According to DFT-HSE06, a (11-20) slab of TiO2 (titanium(IV) oxide) [#180] (6.7 Å thin film) has a theoretical Eg^dir of 4.259 eV. Measurements on bulk TiO2 (anatase, I41/amd) find a smallest direct gap of 3.5 eV.